{"compound": "VWO4", "space_group": "Pbcn", "system": "(110) surface", "method": "r²SCAN", "surface energy σ [J m-2]": 1.63}